Calculated properties

InGaO3 [R-3], holes / r2SCAN + SOC / S at carrier concentration 1e+18 cm⁻³ and T = 900 K 891 μV K⁻¹ / S at carrier concentration 1e+19 cm⁻³ and T = 900 K 693 μV K⁻¹ / S at carrier concentration 1e+20 cm⁻³ and T = 900 K 495 μV K⁻¹ / S at carrier concentration 1e+21 cm⁻³ and T = 900 K 298 μV K⁻¹